{"formula": "ZrTiPd", "sg": "P4/nmm", "case": "+1.6% biaxial strain in the (001) plane", "xc": "MACE-MPA-0 (machine-learned potential)", "energy relative to the unstrained cell [meV/atom]": 2.215, "mean in-plane stress, positive in tension [GPa]": 1.146}
{"formula": "rhombohedral ordered Ga₀.₅Al₀.₅BN₂", "sg": "R3m", "case": "under biaxial strain of +2% in the (0001) plane", "xc": "DFT (r2SCAN)", "energy relative to the unstrained cell [meV/atom]": 11.04, "mean in-plane stress, positive in tension [GPa]": 10.61}
{"formula": "chalcopyrite magnesium silicon diphosphide", "case": "+3% [100] uniaxial strain", "xc": "DFT (r2SCAN)", "energy relative to the unstrained cell [meV/atom]": 4.779, "uniaxial stress, positive in tension [GPa]": 2.533}
{"formula": "3R-molybdenum(IV) sulfide", "case": "applied [11̄00]–[0001] shear of +2.4%", "xc": "r2SCAN+D3(BJ)", "energy relative to the unstrained cell [meV/atom]": 0.603, "shear stress [GPa]": 0.469}